Compound & Space group & Case & Method & Remark & net magnetization [μB/atom] \\
\hline
RuNiAg2 & Fm-3m & - & LDA & - & 0.6 \\
TiMoS₃Se & Cm, #8 & in the unit cell of TiZrS₃Se & HSE06 & - & 0.3 \\
Ca2Fe4B4ON & Cmmm & - & r²SCAN & - & 0.5 \\
TiV2MoO6 & R3 & -2.4% biaxial strain in the (11-20) plane & r²SCAN & doubtful & 0.2 \\
CsAuMnTe2 & Cmme & - & LDA & not the ground state & 1.0 \\
EuOCl & R-3m & - & HSE06 & - & 2.0 \\
Ba2CrNbSO5 & I4mm & - & AM05 & not the ground state & 0.3 \\
VF₃ & Pm3̄m, #221 & - & MS1 & - & 0.5 \\